Computed values

Task: estimate the rev-vdW-DF2 result for antimony cluster containing 5 atoms on alpha-cristobalite SiO₂(101), single silanol density 4.9 per nm² (not reacted with the substrate) (remark: the same calculation in r2SCAN+rVV10 missed its lab check; the flat form isn't level).
Answer: energy of the heaped or upright form less the flat-lying form -0.89 eV

Q: What does r2SCAN+rVV10 give for a 2-atom Ti cluster on TiN(111), with a full layer of O in the places of the next N (unreacted with the surface) (remark: this method missed its lab check; an idealized termination)?
A: The energy of the heaped or upright form less the flat-lying form is 2.94 eV.

Q: What does RPBE give for cluster of 3 Ir atoms on W(110) (not reacted with the substrate) (remark: the same calculation in r2SCAN+rVV10 missed its lab check)?
A: The energy of the heaped or upright form less the flat-lying form is 2.60 eV.

Q: What does GGA-PBEsol give for a 6-atom Sb cluster on bare monoclinic HfO2(-111) (unreacted with the surface) (remark: the same calculation in r2SCAN+rVV10 missed its lab check; a larger cell may hold a lower, longer shape; the flat form isn't level)?
A: The energy of the heaped or upright form less the flat-lying form is -1.07 eV.

Task: estimate the r2SCAN+rVV10 result for a 4-atom W cluster on Mo(110) (unreacted with the surface) (remark: this method missed its lab check).
Answer: energy of the heaped or upright form less the flat-lying form 2.45 eV

Task: estimate the r2SCAN+rVV10 result for a 4-atom Mo cluster on bare GaN(10-10) (unreacted with the surface) (remark: this method missed its lab check; rests on an intact structure that is metastable against reacting with the surface).
Answer: energy of the heaped or upright form less the flat-lying form 0.73 eV

Task: estimate the GGA-PBEsol result for titanium cluster (n = 5) on a bare TiC(100) substrate (not reacted with the substrate) (remark: the same calculation in r2SCAN+rVV10 missed its lab check; rests on an intact structure that is metastable against reacting with the surface).
Answer: energy of the heaped or upright form less the flat-lying form 0.78 eV

Task: estimate the r2SCAN+rVV10 result for a 3-atom Au cluster on Ru(0001), with a full layer of H in fcc hollows (not reacted with the substrate) (remark: this method missed its lab check).
Answer: energy of the heaped or upright form less the flat-lying form 0.01 eV

Q: What does r2SCAN+rVV10 give for a 3-atom Rh nanocluster on the hydroxylated α-Al₂O₃(0001) surface carrying 15.3 bridging OH per nm² (not reacted with the substrate) (remark: this method missed its lab check; the flat form isn't level)?
A: The energy of the heaped or upright form less the flat-lying form is -0.55 eV.

Task: estimate the GGA-PBEsol result for a cluster of 5 W atoms on a 1L h-BN sheet (not reacted with the substrate) (remark: the same calculation in r2SCAN+rVV10 missed its lab check).
Answer: energy of the heaped or upright form less the flat-lying form -1.86 eV

Q: What does rev-vdW-DF2 give for gold cluster (n = 4) on a bare MgO(100) substrate (not reacted with the substrate) (remark: the same calculation in r2SCAN+rVV10 missed its lab check; the flat form isn't level)?
A: The energy of the heaped or upright form less the flat-lying form is -0.58 eV.

Task: estimate the RPBE result for cluster of 3 Au atoms on Cu(111) (not reacted with the substrate) (remark: the same calculation in r2SCAN+rVV10 missed its lab check).
Answer: energy of the heaped or upright form less the flat-lying form 0.67 eV

Q: What does r2SCAN+rVV10 give for an adsorbed aluminum cluster of 3 atoms on the clean Ta-terminated θ-TaN(0001) surface (not reacted with the substrate) (remark: this method missed its lab check; the program warned about an electronic state; the slab's magnetism may be an artefact)?
A: The energy of the heaped or upright form less the flat-lying form is 2.59 eV.

Task: estimate the GGA-PBEsol result for silver cluster (n = 4) on a bare WC(0001) substrate with an tungsten-terminated surface (not reacted with the substrate) (remark: the same calculation in r2SCAN+rVV10 missed its lab check; a larger cell may hold a lower, longer shape).
Answer: energy of the heaped or upright form less the flat-lying form 0.67 eV

Q: What does GGA-PBEsol give for cluster of 3 Cu atoms on Pt(111) (not reacted with the substrate) (remark: the same calculation in r2SCAN+rVV10 missed its lab check)?
A: The energy of the heaped or upright form less the flat-lying form is 1.45 eV.

Q: What does rev-vdW-DF2 give for adsorbed Cu cluster of size n = 2 on Si(110) whose top Si atoms each carry one H (not reacted with the substrate) (remark: the same calculation in r2SCAN+rVV10 missed its lab check; rests on an intact structure that is metastable against reacting with the surface)?
A: The energy of the heaped or upright form less the flat-lying form is 0.15 eV.

Task: estimate the GGA-PBEsol result for iridium cluster (n = 2) on a bare RuO₂(110) substrate (not reacted with the substrate) (remark: the same calculation in r2SCAN+rVV10 missed its lab check; includes a change of the slab's own moment; rests on an intact structure that is metastable against reacting with the surface; the slab's magnetism may be an artefact).
Answer: energy of the heaped or upright form less the flat-lying form 1.79 eV

Q: What does HSE06+D3(BJ)//r2SCAN+rVV10 give for the Rh_6 cluster on a 1T-PtSe₂ monolayer (not reacted with the substrate) (remark: the same calculation in r2SCAN+rVV10 missed its lab check; rests on an intact structure that is metastable against reacting with the surface; the flat form isn't level)?
A: The energy of the heaped or upright form less the flat-lying form is -0.19 eV.

Task: estimate the GGA-PBEsol result for cluster of 6 Ru atoms on Rh(111) (not reacted with the substrate) (remark: the same calculation in r2SCAN+rVV10 missed its lab check; its magnetic state differs between methods).
Answer: energy of the heaped or upright form less the flat-lying form 0.98 eV

Q: What does GGA-PBEsol give for a 5-atom Cu cluster on bare hexagonal La2O3(0001) (not reacted with the substrate) (remark: the same calculation in r2SCAN+rVV10 missed its lab check)?
A: The energy of the heaped or upright form less the flat-lying form is 0.05 eV.

Task: estimate the r2SCAN+rVV10 result for a 5-atom Ru cluster on bare RuAl(110) (unreacted with the surface) (remark: this method missed its lab check; the slab's magnetism may be an artefact).
Answer: energy of the heaped or upright form less the flat-lying form 0.92 eV

Q: What does r2SCAN+rVV10 give for cluster of 6 Rh atoms on Ir(111) (not reacted with the substrate) (remark: this method missed its lab check; a larger cell may hold a lower, longer shape; the program warned about an electronic state)?
A: The energy of the heaped or upright form less the flat-lying form is 1.26 eV.

Task: estimate the r2SCAN+rVV10 result for a 3-atom Re cluster on graphene (unreacted with the surface) (remark: this method missed its lab check; the flat form isn't level).
Answer: energy of the heaped or upright form less the flat-lying form -0.83 eV

Task: estimate the RPBE result for cluster of 5 Ti atoms on Ta(110) (not reacted with the substrate) (remark: the same calculation in r2SCAN+rVV10 missed its lab check).
Answer: energy of the heaped or upright form less the flat-lying form 1.43 eV